## SnGe8C (R3m)
SCAN+rVV10 results
energy of formation: 0.3 eV per atom

## ZnSnSe2 (Pmmn)
r2SCAN+rVV10 results
energy of formation: -0.5 eV per atom

## B19 RhMo (Pmma)
RPA@r2SCAN results
energy of formation: -0.2 eV per atom

## Mg3Sc3Cu2 (P-62m)
r2SCAN results
energy of formation: -0.1 eV per atom

## SrCaTi2N4 (P4mm)
PBEsol results
energy of formation: -1.5 eV per atom

## antiperovskite CuCo3N
RPA@PBEsol results
remark: doubtful: it includes the strain energy of another functional's geometry
energy of formation: 0.1 eV per atom

## V4GeSn3 (Amm2)
MACE-MPA-0 (machine-learned potential) results
energy of formation: 0.3 eV per atom

## Ga2CuAuTeSe3 (Cm)
HSE06 results
energy of formation: -0.5 eV per atom

## Ge3N4 (I-43d)
PET-OMat-S (machine-learned potential) results
energy of formation: 0.0 eV per atom
experiment: Ge3N4 (phase not stated): formation enthalpy -15.1 kcal/mol, or -0.0935 eV/atom (298 K)

## GaAg4Y (F-43m)
optB88-vdW results
energy of formation: -0.2 eV per atom

## Al3Ru4Ge (Pmmm)
LAK results
energy of formation: -0.7 eV per atom

## Y4AsP2Se (P2/m)
AM05 results
remark: doubtful: it includes the strain energy of another functional's geometry
energy of formation: -1.7 eV per atom

## K2Ti2O5 (C2/m)
HSE06 results
remark: doubtful: it includes the strain energy of another functional's geometry
energy of formation: -2.8 eV per atom

## SrMg4O5 (C2/m)
PBEsol results
energy of formation: -2.6 eV per atom

## Cu4PdSc (F-43m)
PET-OMat-S (machine-learned potential) results
energy of formation: -0.3 eV per atom

## HfTiS4 (C2/c)
r2SCAN+rVV10 results
energy of formation: -1.7 eV per atom

## InCdRh2 (P4/mmm)
AM05 results
energy of formation: -0.3 eV per atom

## Rh2Sb (Fm-3m)
r2SCAN results
energy of formation: -0.4 eV per atom

## Zn3Sr2Ge (Pmm2)
MS-B86bl results
energy of formation: -0.3 eV per atom

## IrTi2B2 (P4/mbm)
PBEsol results
energy of formation: -1.0 eV per atom

## Hf3P4 (I-43d)
HSE06 results
remark: doubtful: it includes the strain energy of another functional's geometry
energy of formation: -1.1 eV per atom

## Ga4InPAs4 (R3m)
WC results
energy of formation: -0.3 eV per atom

## Ni2PtSi2 (P4/mbm)
PBEsol results
energy of formation: -0.6 eV per atom

## PbSnBa2O6 (R3)
TM results
energy of formation: -2.1 eV per atom